Computed values

IGZO [P2/m], F-Li pair (Fᵢ–Li_Zn), Ga and Zn ordered in rows, charge -1, spin 1/2, about C1 symmetry, nucleus: Ga with 4 O at 1.82 to 1.87 Å, 1.82 Å from the atom with the most spin by DFT-HSE06 (remark: the isotropic part lacks core polarization) -> isotropic hyperfine parameter a(⁶⁹Ga) -88.5 MHz, ⁶⁹Ga anisotropic hyperfine parameter b (A∥ = a + 2b) 1.62 MHz
OH adsorbed on N(CH₃)₂-precovered Mo(110) with 2.7 N(CH₃)₂ per nm², lateral cell area: 1.12 nm² by RPBE//rev-vdW-DF2 (remark: the same calculation in rev-vdW-DF2 missed its lab check on clean surfaces) -> formation energy (reference species: H₂O(g), H₂(g)) -0.81 eV, ΔΔE_ads vs. clean surface (positive = weaker binding) 0.07 eV
o-hafnium oxide [Pca2₁], Ti-Si pair (Ti_Hf–Si_Hf), lowest-energy configuration for each charge state by DFT-r2SCAN (remark: not checked against measurements) -> relaxation volume for q = -1, EF at the VBM -4.5 Å^3, relaxation volume in charge state -1 with the Fermi level at the conduction band minimum -6.3 Å^3
Si₄₀C₄₄H₆₀ model of a-SiC:H at 42 at% H, reaction Si-CH3 + H2S → Si-SH + CH4 of one molecule with one Si-CH3 bond, 3-bond average, typical sites by PBE0-D3(BJ) on r²SCAN+rVV10 geometries (remark: the same calculation in r2SCAN+rVV10 missed its lab check on reaction energies; the glass is a bond-switching model) -> reaction energy E_rxn (w.r.t. the isolated molecule and bare glass, by-product outgassed, negative if downhill) -0.92 eV
Ru(0001) clean surface, reaction WF6 → WF5* + F* (dissociative adsorption), lateral cell area of 1.01 nm² by rev-vdW-DF2//r²SCAN+rVV10 (remark: r2SCAN+rVV10 missed its lab check on barriers; a higher saddle may lie on the way; the saddle covers only a later part of the step; the saddle covers only part of the step) -> barrier for the reverse reaction 0.23 eV
bulk GaSb (F-43m) in which 3.12% of the antimony sites are occupied by selenium (impurity density 5.5×10²⁰ cm⁻³), periodically arranged neutral impurities, cell dimensions from r2SCAN+rVV10 for the undoped crystal, no spin-orbit interaction by TASK on r²SCAN geometries (remark: the same calculation in HSE06 missed its lab check; the mass is rough, as the band is strongly mixed; the sampled k-points may miss some valleys) -> electron Drude effective mass 0.198 mₑ, unscreened Drude plasma energy 1.96 eV
the gas-phase dissociative ionization e⁻ + Y(OH)(OiPr)2 → Y(OH)(OiPr) + OiPr⁺ (rearranged) + 2 e⁻ by PBE0-D3(BJ)//ωB97X-D3(BJ) (remark: not checked against measurements) -> thermodynamic threshold energy at 0 K 10.24 eV
the second intermediate in the aqueous cleavage of the Si-Ge bond of Si(OH)-Ge at a corner of a ten-atom cage cut from silicon and capped with H, as on a (111) face, with Si elsewhere (a cluster model of SiGe) by HF, 3 further explicit waters, etchant at 1 mol/L, associative path; at this point: with the bond broken and a new group on the center by ωB97M-V/SMD//B3LYP-D4 -> Si-Ge WBO (bond to leaving group) 0.03, partial charge on the central Si from IAO population analysis 1.11 e, intrinsic atomic orbital (IAO) charge of the departing germanium -0.32 e, Wiberg bond index of the newly formed Si–F bond 0.56
SnS-type SnGeSeTe monolayer with Ge and Te on top and Sn and Se on the bottom, uniform P reversal, clamped lattice by DFT-r2SCAN (remark: not checked against measurements) -> energy barrier for polarization reversal 142.23 meV per 4-atom cell
titanium nitride [Fm3̄m], randomly distributed substitutional Mo on Ti sites, Ti-site fraction 6%, overall site fraction 2.9/100 by r²SCAN on PBEsol geometries -> electronic density of states at the Fermi energy, N(EF) 0.38 states/(eV atom)
tantalum nitride [P6̄m2], free-standing (0001) slab, 1.3 nm thick,, conduction along [112̄0] at 300 K, ordered array of 6.7 oxygen adatoms per nm² on the upper face of 9 atomic layers ending in tantalum on both sides by PBEsol + non-self-consistent spin-orbit coupling on rescaled r²SCAN geometries (remark: not checked against measurements; a slightly lower magnetic state may exist; for the clean film: functionals differ widely on its moments) -> G_bal/G_bal,clean along the same crystal direction 0.909
initially bare ZrN(100), after replacing 2.4 N per nm² by 3 F each, removal of one surface atom as ZrF(g), 0.84 nm² cell by rev-vdW-DF2//r²SCAN+rVV10 (remark: not checked against measurements; an upper bound) -> E_removal (easiest site found, any ligands from the surface) 8.22 eV
beta-gallium oxide [C2/m], P at the O position, O site with Ga coordination number 3 and average bond distance 1.91 Å, supercell moment 1 μB for charge +2, 0 μB for charge +1, metastable atomic arrangement for charge +1 by DFT-HSE06 (remark: one charge is never the lowest (negative U)) -> double donor level (1+/2+) above Ev 2.13 eV, double donor level (1+/2+) below Ec 2.08 eV
C vacancy near the SiO₂/4H-SiC interface on the polar faces (model 3), distance 5.8 Å into the 4H-SiC layer from interface 2, 4H-SiC C-face (0001̄) / SiO₂, site with 4 bonds to Si by HISS (remark: one site in one model; shallow levels aren't counted) -> equilibrium charge state for EF = E_VBM of 4H-SiC 2 e, equilibrium defect charge with EF aligned to the bottom of the conduction band of 4H-SiC -2 e
Mn substitutionals on Ti sites at the (101) TB in C54 TiSi₂, areal solute density 1.24 atoms/nm², lattice parameters ordered a < b < c by LDA + Landauer transport (remark: the same calculation in r2SCAN missed its lab check on pure metals' clean boundaries; what a magnetic solute adds depends strongly on the functional; the functionals differ on the solute's moment; may not be converged; its magnetic state is unsure) -> spin-up specific resistance 3.00 fΩ m², specific resistance of the spin-down channel 3.00 fΩ m²
extra O atom at an interstitial site near the amorphous HfO₂/amorphous In₂O₃ interface, z = 2.5 Å into a-HfO₂ (z = 0 at interface 1), bonding neighbors: q = +2, 2 Hf + 1 O, and q = -2, 3 Hf by TASK (remark: one site in one model; a metastable level in HSE06; the defect moves or rebonds away from this site; the same calculation in HSE06 missed its lab check) -> (0/-1) charge transition level above the a-In₂O₃ VBM 0.91 eV
As₂GaIn, lattice Ga atom given an initial recoil energy, CuAu-type ordered zincblende, As_4 first-neighbour shell, 144 atoms, T = 0 K, direction [0.79 -1 -0.08] at 30° to the closest bond, passing 0.6 Å from the Ga atom 4.1 Å ahead by r²SCAN molecular dynamics -> maximum kinetic energy of any atom other than the PKA at a recoil energy of 6.91 eV 2.4 eV, maximum kinetic energy of any atom other than the PKA at a recoil energy of 8.29 eV 2.8 eV, maximum kinetic energy of any atom other than the PKA at a recoil energy of 9.95 eV 3.4 eV, maximum kinetic energy of any atom other than the PKA at a recoil energy of 11.9 eV 3.9 eV, maximum kinetic energy of any atom other than the PKA at a recoil energy of 13.1 eV 4.3 eV, maximum kinetic energy of any atom other than the PKA at a recoil energy of 14.3 eV 4.6 eV
MgZn3Se4 [P-43m], Na on Mg's site, an ordered alloy, with the pure elements as reservoirs by r²SCAN with HSE06 band edges (remark: not checked against measurements) -> defect formation enthalpy with the Fermi energy at midgap 1.55 eV, preferred defect charge q with the electron chemical potential at mid-gap -1 e
wurtzite zinc oxide [P6₃mc], Sn-Mg pair (Sn_Zn–Mg_Zn), charge +1, spin 1/2, about Cs symmetry, nucleus: Zn with 4 O at 1.94 to 2.04 Å, 3.31 Å from the atom with the most spin, mean of 2 alike by r²SCAN on HSE06 geometries (remark: probably depends on the cell's size) -> CQ(⁶⁷Zn) 14.1 MHz, Voronoi spin population of the atom 0.010 electrons
Al₃Ni₂ [P3̄m1], Rh diffusion by exchange with a vacancy, occupying the Al lattice site, associated with a missing Al atom by optB86b-vdW on r²SCAN geometries (remark: not checked against measurements; activation energies built on it missed their lab check) -> migration barrier within the (001) plane 1.40 eV, upper bound on the barrier to 3D long-range migration, Em 1.63 eV, energy of the highest solute–vacancy exchange transition state above the lowest-energy solute–vacancy pair 1.43 eV
transfer of H from adsorbed Ir(Me-amd)(CO)₂ to the surface, giving Ir(CH₃NC(CH₃)NCH₂)(CO)₂* and H*, on Ir(111) carrying 7.4 O per nm², 1.61 nm² cell, Me-amd: N,N'-dimethylacetamidinate by RPBE//rev-vdW-DF2 (remark: the reactant is unbound in this method, so this means little) -> activation energy from the adsorbed reactant 0.20 eV
an extra W atom in hydrogenated amorphous silicon nitride (SiN:H) with 20% H, charge +4, mean over cells' lowest sites by DFT-r2SCAN (remark: this method missed its lab check; the glass is a bond-switching model; the guest binds to a flaw of the glass in some cells) -> distance between W and the closest atom 1.91 Å
GaN [P63mc], Na on Ga's site at the perfect basal screw dislocation, Burgers vector 1/3⟨11-20⟩, line along ⟨11-20⟩, core structure: shuffle set, in the middle of a six-membered ring, one defect per 12.7 Å of line by dielectric-dependent r²SCAN hybrid on r²SCAN geometries (remark: the same calculation in r2SCAN missed its lab check in Si) -> defect–dislocation binding energy for q = -2, positive for attraction 1.62 eV
amorphous Ga-Zn oxide (Ga:Zn = 1:1), Zn atom (neighbours O at 1.97, 1.98 and 2.06 Å; H at 1.62 Å; nearest metal Ga at 3.02 Å; 1.62 Å from the defect) at interstitial H (charge -1; as H on metal; nearest metals Zn at 1.6 Å, Zn at 1.7 Å, Ga at 3.2 Å, Ga at 3.2 Å and Ga at 3.5 Å) by DFT-r2SCAN (remark: not checked against measurements; a learned potential made the glass; usually not the lowest form at this charge; includes a lasting rearrangement of the glass; without the cell's charged background, about 0.2 eV higher per unit of positive charge; with the core hole its sign may differ) -> Zn 1s XPS binding energy shift (initial-state approximation) referenced to the mean of all Zn sites in the defect-free film 0.36 eV, Zn 1s BE shift (initial state only, same atom, defective minus pristine) 0.34 eV